Calculated properties

* cubic Ba1 Cr1 F6 in Fm-3m, moments aligned in the same direction: r2SCAN density of states N(E) averaged over approximately E_F ± 0.4 eV 0.522 states/eV per atom, spin polarisation in the vicinity of the Fermi level 100 %, largest single-site spin moment (m_max) 1.670 μ_B
* hexagonal Al3 Cu2 Rh1 Sc3 in P-62m: MACE-MPA-0 (machine-learned potential) (remark: doubtful: it relaxed to a cell whose proportions differ from the given one's by over 8%) E_form -0.62 eV/atom
* cubic Co1 Fe1 Ga1 V1 in F-43m, under uniaxial strain of -0.8% in the [001] direction: MS1 volume per atom 11.5 A^3/atom
* rhombohedral strontium metaplumbate (SrPbO₃) in R-3c: PET-OMat-S (machine-learned potential) min. optical phonon freq. at Γ (imag. as negative) -75.19 cm-1
* cubic Cr1 Rh3 in Pm-3m, -2% (001) biaxial strain: PBEsol+SOC density of states N(E) averaged over approximately E_F ± 0.2 eV 0.898 states/eV per atom, largest single-site spin moment (m_max) 1.594 μ_B, highest atom-resolved orbital moment m_L in absolute value 0.015 μ_B
* HfTiGe2O8 in I-4, -0.8% biaxial strain in the (001) plane: r2SCAN median optical excitation energy 8.098 eV, energy relative to the unstrained structure 2.224 meV per atom, ⟨σ_∥⟩ (tension positive) -4.214 GPa
* CoRhCl6 in R-3, at 3 GPa: r2SCAN volume per atom 19.1 A^3/atom
* cubic In1 Li1 Nb1 Rh1 in F-43m: r2SCAN CBM effective mass 0.32 mₑ